DFT results

GeSn₉ [R3m] | LDA | computed bandgap energy: 0.0 eV
SrLaFeTiO₆ [F4̄3m], on the lattice of BaLaFeTiO6 | SCAN | computed bandgap energy: 0.9 eV
hafnium niobium selenide (HfNbSe₄) [P2/m] | r²SCAN+D3(BJ) | computed bandgap energy: 0.0 eV
manganese monoselenide (MnSe) [R3̄m] | HSE06 | computed bandgap energy: 2.5 eV; vs lab value: MnSe (NaCl type, Fm-3m): band gap 2.5 eV